DFT results

ordered Ga0.5Al0.5Sb (space group P-4m2, No. 115), H(Sb) center, an ordered alloy by r2SCAN+rVV10 → shortest H–Al bond length, q = 0 1.67 Å, magnitude of the H displacement from its lattice site for defect charge 0 1.32 Å, shortest H–Al bond length, q = -2 1.67 Å, magnitude of the H displacement from its lattice site for defect charge -2 1.20 Å